silanol-terminated SiO2(101) in the α-cristobalite structure, αOH = 4.9 OH/nm² (single silanols only), reaction O-Hf(NEtMe)3* + H2Se → O-Hf(NEtMe)2(SeH)* + HNEtMe (co-reactant's ligand exchange; following O-H* + Hf(NEtMe)4 → O-Hf(NEtMe)3* + HNEtMe; the grafted Hf is bonded to one O and one OH of the surface), 1.63 nm² surface cell / transition-state theory on ωB97M-V//r²SCAN+rVV10 (remark: r2SCAN+rVV10 missed its lab check on barriers; a lower path may exist) / log10 of the surface reaction rate constant in s⁻¹, starting from the adsorbed state, at 300 °C 5.8 / log10 of the surface reaction rate constant in s⁻¹, starting from the adsorbed state, at 400 °C 6.8
otherwise clean 2×1-reconstructed Si(001) with the first atom's dimer partner replaced by one C atom, reaction H* + H* → H2(g) (recombinative desorption) at neighbouring atoms of two dimers in one row (Si-H and Si-H), 2.36 nm² surface cell / transition-state theory on r²SCAN+rVV10 (remark: this method missed its lab check on barriers) / log10 k (k in s⁻¹) at 400 °C -2.3 / log10 k (k in s⁻¹) at 600 °C 1.3 / log10 k (k in s⁻¹) at 800 °C 3.5 / log10 k (k in s⁻¹) at 1000 °C 5.1
β-Si3N4(0001) with 6.0 NH2 and 6.0 NH per nm², reaction N-Hf(C5H5)(NMe2)2* + N2H4 → N-Hf(C5H5)(NMe2)(NHNH2)* + HNMe2 (co-reactant's ligand exchange; following N-H* + HfCp(NMe2)3 → N-Hf(C5H5)(NMe2)2* + HNMe2; the grafted Hf is bonded to one NH of the surface), 1.50 nm² cell / transition-state theory on ωB97M-V//r²SCAN+rVV10 (remark: r2SCAN+rVV10 missed its lab check on barriers) / log10 of the surface reaction rate constant in s⁻¹, starting from the adsorbed state, at 300 °C 4.2 / log10 of the surface reaction rate constant in s⁻¹, starting from the adsorbed state, at 400 °C 5.4
Si(100)-(2×1), with one Cl on each dimer atom, etch step (*Si)2(*SiCl)SiCl → the surface without it + SiCl2(g) (SiCl2 leaving, with its neighbour's Cl; biaxially strained by -2%), 1.14 nm² cell / transition-state theory on r²SCAN+rVV10 (remark: this method missed its lab check on barriers; for the first to leave a perfect terrace; the products lie above the transition state) / log₁₀ k at 25 °C (barrier crossing, k in s⁻¹) -63.7 / log₁₀ k at 250 °C (barrier crossing, k in s⁻¹) -29.6 / log₁₀ k at 600 °C (barrier crossing, k in s⁻¹) -11.5
otherwise H-terminated Ge(001)-(2×1), reaction Si2H5* → SiH* + SiH4(g) (elimination from an adsorbed fragment; the group's SiH3 leaves with one of its own H atoms) at the two atoms of one dimer (Ge-Si2H5 and Ge-H), 2.56 nm² surface cell / transition-state theory on RPBE//r²SCAN+rVV10 (remark: not checked against measurements; the products lie above the transition state) / log₁₀ of the first-order rate constant for crossing the barrier from the start of the path, in s⁻¹, at 300 °C -1.6 / log₁₀ of the first-order rate constant for crossing the barrier from the start of the path, in s⁻¹, at 400 °C 0.6 / log₁₀ of the first-order rate constant for crossing the barrier from the start of the path, in s⁻¹, at 500 °C 2.3
H-covered Ge(001)-2×1, reaction Si (second layer) + Ge (top layer) → Si (top layer) + Ge (second layer) (direct exchange between the top two layers; the two bonded atoms swap places directly, with no adatom or vacancy to help), 2.56 nm² cell / transition-state theory on HSE06-D3(BJ)//r²SCAN+rVV10 (remark: not checked against measurements) / log10 k (k in s⁻¹) at 300 °C -13.6 / log10 k (k in s⁻¹) at 400 °C -9.4 / log10 k (k in s⁻¹) at 500 °C -6.3
clean Si(001)-2×1, strained by −1.5% in its plane, reaction Al (adatom) + Si (top layer) → Al (top layer) + Si (adatom) (an adatom's exchange into the top layer), 2.29 nm² cell / transition-state theory on rev-vdW-DF2//r²SCAN+rVV10 (remark: not checked against measurements; a lower path may exist) / log10 k (k in s⁻¹) at 400 °C 2.0 / log10 k (k in s⁻¹) at 600 °C 4.5 / log10 k (k in s⁻¹) at 800 °C 6.1 / log10 k (k in s⁻¹) at 1000 °C 7.2
clean Si(001)-(2×1) surface, reaction PH3(g) → PH2* + H* (dissociative adsorption; PH2 goes to the Si atom and H to the Sn atom) at the two atoms of one dimer (bare Si and bare Sn), 2.36 nm² surface cell / transition-state theory on rev-vdW-DF2//r²SCAN+rVV10 (remark: r2SCAN+rVV10 missed its lab check on barriers) / log10 of the surface reaction rate constant in s⁻¹, starting from the adsorbed state, at 800 °C 7.7 / log10 of the surface reaction rate constant in s⁻¹, starting from the adsorbed state, at 1000 °C 8.5